{"formula": "bromine-modified NiSi(010) (initially bare, 10.6 adsorbed Br/nm², Pnma indexing with b as the smallest lattice constant)", "case": "1.13 nm² supercell", "xc": "RPBE//r2SCAN+rVV10", "remark": "a rebuilt layer, which a real surface needn't reach; the starting surface has a lower form", "φ [eV]": 4.84, "work-function difference, modified minus unmodified surface [eV]": 0.30}
{"formula": "NbP", "sg": "I4_1md, no. 109", "case": "freestanding 1.09 nm (112) film, Nb-terminated upper face, dissimilar lower face, 10 atomic layers", "xc": "RPBE on rescaled r2SCAN geometries", "remark": "this method missed its lab check on elements' work functions", "work function Φ averaged over both faces [eV]": 3.92}